DFT results

Within r2SCAN+rVV10, GaAsO3 (R-3) (orbitals: As Ga O) is found to have an O p-projected share of the lowest unoccupied states of the isolated monolayer of 10 %.
orthorhombic BFO (Pmn2₁, no. 31) (orbitals: B F O) was studied in r2SCAN+D4, where its O p-projected share of the lowest unoccupied states of the isolated monolayer equals 1 %.
Within r2SCAN+rVV10, orthorhombic Na(HF)₂F·H₂O (C222₁, no. 20) (orbitals: F H Na O) is found to have an O p-projected share of the lowest unoccupied states of the isolated monolayer of 1 %.